{"compound": "baddeleyite-type hafnium dioxide", "system": "substitutional N on the O site (NO), oxygen site having 3 hafnium neighbours, mean distance 2.08 Å, excess of spin-up over spin-down worth 1 μB at charge +6 and 0 μB at charge +5, charge +5 relaxed to a metastable form", "method": "DD-r2SCAN", "remark": "it has rearranged away from the named sites; an unsure charge correction; the host itself traps this carrier about as well", "(5+/6+) charge transition level above the VBM [eV]": 0.83, "(5+/6+) charge transition level below the CBM [eV]": 5.75}